TmDy2Rb3O6 (space group C2/m) / r2SCAN (remark: 4f levels left out) / energy above the convex hull: 2 meV/atom / calculated density: 6.97 g/cm^3
InBiPbCl6 (space group P-31c) / r²SCAN+rVV10 / in-plane (ab) electron effective mass: 0.59 m_0 / electron effective mass along the c axis: 0.93 m_0